Computed values

OH-covered SiO₂ (101) surface (α-cristobalite model) with 4.9 (Si-O)3Si-OH groups per nm², etch step (*O)3Si(CH3) + O(g) → (*O)3Si(CH2•) + OH(g) (O• taking H), 1.63 nm² surface cell by rev-vdW-DF2//r²SCAN+rVV10 (remark: r2SCAN+rVV10 missed its lab check on barriers; its electronic state is in doubt; semilocal DFT tends to lower or remove radicals' barriers) => reverse activation barrier relative to the adsorbed products 0.35 eV, E_a,overall (largest rise from any state to a later one, incl. desorption) 0.57 eV
pristine Ru(0001), surface Ru atom (bonded to H and 9 Ru, and to 2 C of the adsorbate; 0.1 Å above the adsorbate-free surface's top heavy atom) beside intact adsorbed 3-hexyne, areal coverage of 0.99 per square nanometer by r²SCAN ΔSCF on r²SCAN+rVV10 geometries (remark: its lab check passed, but had no case like this) => ruthenium 3d5/2 electron binding energy below the Fermi level after calibration against a single experimental peak 279.81 eV, Ru 3d5/2 binding energy shift relative to the substrate peak -0.18 eV, Ru 3d5/2 initial-state shift vs. the substrate line -0.10 eV, final-state (screening) contribution to the Ru 3d5/2 binding energy shift from the substrate line -0.08 eV